## TlSe-type GaInTe2 (#140), rhodium on the indium site, 1 in 8
PBEsol results
remark: doubtful: the moment doesn't fit the electron count, so bands are partly filled on this k-mesh
total spin magnetic moment of the cell: 1.166 μ_B
largest atomic spin magnetic moment: 0.801 μ_B

## Al3AsP2 (#115), neutral antisite aluminum on the arsenic sublattice, 48-atom cell
PBEsol results
remark: doubtful: the moment doesn't fit the electron count, so bands are partly filled on this k-mesh
total spin magnetic moment of the cell: 0.667 μ_B
largest atomic spin magnetic moment: 0.120 μ_B

## O6OsRa2Y (#139), neutral vacancy on the radium sublattice, 40-atom cell
r2SCAN results
remark: not the ground state
total spin magnetic moment of the cell: 10 μ_B
largest atomic spin magnetic moment: 1.317 μ_B

## B2Mg2Rh5V (#127), neutral antisite rhodium on the vanadium sublattice, 40-atom cell
r2SCAN results
remark: doubtful
total spin magnetic moment of the cell: 1.381 μ_B

## C (#227), substitutional gallium atom, 1 in 54
HSE06 results
remark: doubtful
total spin magnetic moment of the cell: 0.250 μ_B
largest atomic spin magnetic moment: 0.049 μ_B

## Ca3O5Si (#186), chlorine on the oxygen site (site 3 of 3), 1 in 20
PBEsol results
total spin magnetic moment of the cell: 1 μ_B
largest atomic spin magnetic moment: 0.067 μ_B

## CdSiN2 (Pna21), C substituting for N (site 2 of 2), 1 in 16
r²SCAN+rVV10 results
total spin magnetic moment of the cell: 1 μ_B
largest atomic spin magnetic moment: 0.366 μ_B

## CdS7SeZn7 (#156), bromine on the selenium site, 1 in 4
r2SCAN results
remark: doubtful: the moment doesn't fit the electron count, so bands are partly filled on this k-mesh
total spin magnetic moment of the cell: 0.778 μ_B
largest atomic spin magnetic moment: 0.065 μ_B

## chalcopyrite AgInSe2 (I-42d), Re substituting for Ag, 1 in 10
AM05 results
remark: doubtful
total spin magnetic moment of the cell: 0.248 μ_B
largest atomic spin magnetic moment: 0.111 μ_B

## NiPtW6 (#123), iron on the nickel site, 1 in 4
BEEF-vdW results
remark: doubtful
total spin magnetic moment of the cell: 2.136 μ_B

## F6GaNiTl (#149), neutral lithium interstitial defect, 27-atom cell
r2SCAN results
total spin magnetic moment of the cell: 5 μ_B
largest atomic spin magnetic moment: 1.508 μ_B

## CdCl5Cs3 (#140), lithium on the cadmium site, 1 in 4
r2SCAN results
total spin magnetic moment of the cell: 1 μ_B
largest atomic spin magnetic moment: 0.145 μ_B

## Bi2OS2 (#67), phosphorus on the sulfur site (4-fold site), 1 in 12
rVV10 results
remark: doubtful
total spin magnetic moment of the cell: 0.500 μ_B
largest atomic spin magnetic moment: 0.195 μ_B

## Ba2CaS3 (#164), phosphorus on the sulfur site (next to 3 Ba and 3 Ca), 1 in 12
HLE17 results
total spin magnetic moment of the cell: 1.018 μ_B
largest atomic spin magnetic moment: 0.384 μ_B

## Cd3Mg2S5 (#44), neutral vacancy on the cadmium sublattice (site 1 of 2), 30-atom cell
r2SCAN results
total spin magnetic moment of the cell: 2 μ_B
largest atomic spin magnetic moment: 0.389 μ_B

## O4PuSr (#166), nitrogen on the oxygen site (4-fold site), 1 in 16
HSE06 results
total spin magnetic moment of the cell: 7 μ_B

## AlCCrTa (#187), neutral aluminum self-interstitial, 32-atom cell
HSE06 results
remark: doubtful
total spin magnetic moment of the cell: 15.84 μ_B

## akimotoite (MgO3Si), antimony on the silicon site, 1 in 8
r²SCAN+D3(BJ)-ATM results
total spin magnetic moment of the cell: 1 μ_B
largest atomic spin magnetic moment: 0.149 μ_B

## rock-salt ScN (Fm-3m), Ru substituting for Sc, 1 in 16
LDA (VWN) results
total spin magnetic moment of the cell: 1 μ_B
largest atomic spin magnetic moment: 0.510 μ_B

## Ca2IN (#194), lanthanum on the calcium site, 1 in 16
DD-r²SCANH results
remark: doubtful
total spin magnetic moment of the cell: 0.500 μ_B
largest atomic spin magnetic moment: 0.032 μ_B

## B3Ga4P7 (#8), neutral vacancy on the phosphorus sublattice (site 6 of 7), 42-atom cell
r²SCAN+D3(BJ) results
total spin magnetic moment of the cell: 1 μ_B
largest atomic spin magnetic moment: 0.328 μ_B

## Ag3Ga2AlSe6 (I-4), Ge substituting for Ga (site 2 of 3), 1 in 4
r2SCAN results
remark: doubtful: the moment doesn't fit the electron count, so bands are partly filled on this k-mesh
total spin magnetic moment of the cell: 0.768 μ_B
largest atomic spin magnetic moment: 0.116 μ_B

## M'-YTaO4 (P2/c), Ca substituting for Y, 1 in 4
optB88-vdW results
remark: doubtful: the moment doesn't fit the electron count, so bands are partly filled on this k-mesh
total spin magnetic moment of the cell: 0.721 μ_B
largest atomic spin magnetic moment: 0.045 μ_B

## BrCoSe (#2), bismuth on the selenium site, 1 in 12
rVV10 results
total spin magnetic moment of the cell: 0.997 μ_B
largest atomic spin magnetic moment: 0.323 μ_B

## MgBi2O6 (P42/mnm), N substituting for O (site 1 of 2), 1 in 24
LDA results
total spin magnetic moment of the cell: 0.938 μ_B
largest atomic spin magnetic moment: 1.022 μ_B

## scheelite-type CaMoO4 (#88), lutetium on the molybdenum site, 25% Lu
AM05+U results
total spin magnetic moment of the cell: 3 μ_B
largest atomic spin magnetic moment: 0.568 μ_B

## BaI2 (#157), selenium on the iodine site (4-fold site), 1 in 18
TPSS results
total spin magnetic moment of the cell: 1 μ_B
largest atomic spin magnetic moment: 0.398 μ_B

## O3SeSr (#62), iron on the selenium site, 1 in 8
TASK results
total spin magnetic moment of the cell: 3.982 μ_B
largest atomic spin magnetic moment: 3.267 μ_B

## AsFO (#33), tin on the arsenic site, 1 in 8
rVV10 results
total spin magnetic moment of the cell: 1 μ_B
largest atomic spin magnetic moment: 0.169 μ_B

## B2S4Sr (#148), arsenic on the sulfur site (2-fold site), 1 in 24
r2SCAN results
total spin magnetic moment of the cell: 1.002 μ_B
largest atomic spin magnetic moment: 0.315 μ_B

## AgF4Rh (#65), palladium on the rhodium site, 25% Pd
r2SCAN results
total spin magnetic moment of the cell: 1 μ_B
largest atomic spin magnetic moment: 1.025 μ_B

## 2H-MoS2 (#194), lithium on the molybdenum site, 1 in 8
rVV10 results
remark: doubtful
total spin magnetic moment of the cell: 0.312 μ_B
largest atomic spin magnetic moment: 0.062 μ_B